First-principles data

r²SCAN run on In₄SnSe₈ [R3m, no. 160] finished: lattice constant a = 7.963 Å, unit-cell edge length c = 19.47 Å, D_calc = 5.637 g/cm³, ⟨dNN⟩ = 2.648 Å, shortest center-to-vertex distance in the Sn coordination polyhedron = 2.650 Å, first-shell Sn bond distance (max.) = 2.828 Å
PET-MAD-S 1.6 (machine-learned potential) run on Mg₄Pd₃Cu [Cmmm, no. 65] finished: arithmetic mean of the Voigt and Reuss shear moduli = 29.49 GPa, VRH Young's modulus = 79.33 GPa, highest Gamma-point phonon wavenumber of the calculated cell = 309.9 cm-1, energy relative to the I4/mmm ordering = 0.800 meV/atom, Poisson's ratio (Voigt–Reuss–Hill average) = 0.345, speed of sound (longitudinal, polycrystalline) = 4.413 km s⁻¹